DFT results

At the r2SCAN level, the (031) facet of Y-Th-Co compound Y₂ThCo (Pnma) shows a surface energy of 1.06 J/m².